DFT results

According to DFT-LDA, ordered AgZnIn₀.₅Ga₀.₅ (Pm) has a mean atomic volume of 16.5 Å3/atom.
At the GGA-PBEsol level, the point defect Ni_Co in Al₂B₂CoMn₂ (Cmmm) (substitution level 1/5) shows a cell parameter a of 2.847 Å, a b-axis length of 16.75 Å, a cell length c of 2.812 Å, an average bond length at the dopant site (8 nearest neighbors) of 2.447 Å and an atomic volume change ΔΩ/Ω0 of 0.351 %.
According to HSEsol, a sheet of TlOCl (Pmmn) (1 layer) has a calculated minimum direct band gap of 2.608 eV.
At the r²SCAN level, ordered BaSrSi₀.₅Ge₀.₅ (P4̄m2) shows a mean atomic volume of 40.3 Å3/atom.
According to GGA-PBEsol, FeGe₂Mn₂N₂V₃ (Fmm2) (remark: doubtful) has a calculated energy gap of 0.00 eV.
At the OFR2 level, Sb substituting for Si in LaCu6Si2 (P4/mmm) (25% Sb) shows a density of states within about 0.4 eV of the Fermi energy of 0.365 states/eV per atom.
According to PBEsol+D3(BJ), the point defect Ag_Sr in O₃SnSr (R3̄c) (Ag doping level: 25%) (remark: doubtful: the cells may differ in a second way, such as a distortion that only some of them made, so their differences needn't come from the stated change) has a largest local spin magnetic moment μ_spin of 0.334 μ_B.
According to r²SCAN+SOC, the (110) Si₆VW₂ surface (I4/mmm) (9.0 Å thick layer) has a surface energy per unit area of 2.34 J m⁻².